Within HSE06, a tungsten substitutional on hafnium neighboring a barium substitutional on hafnium in monoclinic hafnium(IV) oxide (space group P21/c) (charge -2, spin 1, about C1 symmetry, nucleus: W with 7 O at 1.94 to 2.27 Å, part of the defect and with the most spin) (remark: transition-metal guests' couplings missed their lab check; much of the isotropic part may be the PAW potential's error; the PAW potential made test molecules' isotropic parts too large; the orbital term is left out, and may be large; the isotropic part lacks core polarization; in a test radical the isotropic part was over 25% off the all-electron value) is found to have an A_iso(¹⁸³W) of -174 MHz.